Compound; Symmetry; System; Functional; Remark; Mean transverse normal strain [%]
TiNb2CN2; P3m1; +1.2% uniaxial strain along [11-20]; DFT (r2SCAN); -; -0.378
TiMoN2; P-6m2, No. 187; uniaxial strain ε = +1.2% along [1-100]; DFT (PBE); -; -0.314
C40 CrSi2; P6222; +1% uniaxial strain along [0001]; DFT (PBEsol); -; -0.216
R-Nb2O5; C2/m; -1% uniaxial strain along [100]; DFT (PBEsol); -; 0.362
ordered AlP0.5As0.5; P3m1, No. 156; uniaxial strain ε = -2.4% along [0001]; DFT (PBEsol); -; 0.525
hexagonal ZnS; -; uniaxial strain ε = +0.75% along [0001]; DFT (PBEsol); -; -0.183
chalcopyrite ZnGeAs2; -; uniaxial strain ε = -3% along [001]; DFT (PBE); -; 0.991
LaRu3SiSb; P-6m2, No. 187; uniaxial strain ε = -0.8% along [1-100]; DFT (PBEsol); -; 0.235
Sc2InAlN4; R-3m, No. 166; uniaxial strain ε = +2% along [0001]; DFT (PBEsol); -; -0.354
MgZn5O6; P-3m1, No. 164; uniaxial strain ε = -3% along [11-20]; DFT (PBE); -; 0.981
AgCuIn4; I422; +1% uniaxial strain along [001]; DFT (r2SCAN); -; -0.370
ordered Mg0.5Zn0.5; P6_3/mmc, No. 194; uniaxial strain ε = +2.4% along [0001]; DFT (PBE); -; -0.587
rhombohedral BiFeO3; R3c, No. 161; uniaxial strain ε = +3% along [0001]; DFT (r2SCAN); not the ground state; -0.375
WMoS2Te2; P3m1, No. 156; uniaxial strain ε = +0.8% along [1-100]; rev-vdW-DF2; -; -0.144
NiPd; P-3m1, No. 164; uniaxial strain ε = -2.25% along [1-100]; DFT (PBE); -; 0.829
Ni5AuSn2; Amm2, No. 38; uniaxial strain ε = -1.5% along [010]; DFT (PBEsol); -; 0.548
Al4TeSeS2; P3m1, No. 156; uniaxial strain ε = -0.75% along [1-100]; PBE+D3(BJ); -; 0.170
Ba2ZrTiO6; P4/mmm, No. 123; uniaxial strain ε = -1.6% along [110]; DFT (r2SCAN); -; 0.390
γ-InSe; R3m; +2% uniaxial strain along [0001]; PBE+D3(BJ); -; -0.271
CuO; P4_2/mmc, No. 131; uniaxial strain ε = +1% along [110]; DFT (PBE); -; -0.452
hexagonal Lu2O3; -; uniaxial strain ε = +1.6% along [0001]; DFT (PBE); -; -0.383
Pb2MgSe2Te; P-3m1, No. 164; uniaxial strain ε = +1.6% along [0001]; DFT (PBEsol); -; -0.555
Ca3Ga2O5Cl2; I4/mmm, No. 139; uniaxial strain ε = +2% along [110]; PBE+D3(BJ); -; -0.571
Mg2Cu; P6222; +1% uniaxial strain along [1-100]; DFT (r2SCAN); -; -0.275
TiNbCo6; P4/mmm, No. 123; uniaxial strain ε = -2% along [001]; DFT (PBEsol); -; 0.721
Fe3TlTe3; P63/m; -1% uniaxial strain along [0001]; DFT (PBEsol); -; 0.317
ordered Hf0.5Zr0.5O2; P-4m2, No. 115; uniaxial strain ε = -0.8% along [110]; DFT (PBEsol); -; 0.171
TiSiC2; R3m, No. 160; uniaxial strain ε = +3.6% along [0001]; DFT (PBEsol); -; -0.701
GaSc5N6; P-6m2; +1.5% uniaxial strain along [0001]; DFT (r2SCAN); -; -0.373
Hf3Zr3Al6C10; P-3m1, No. 164; uniaxial strain ε = -3% along [0001]; DFT (PBEsol); -; 0.589
Ge2Ti2Te5; P-3m1; -1% uniaxial strain along [11-20]; rev-vdW-DF2; -; 0.326
HfSi5N8; I-4; +1.6% uniaxial strain along [001]; DFT (PBEsol); -; -0.555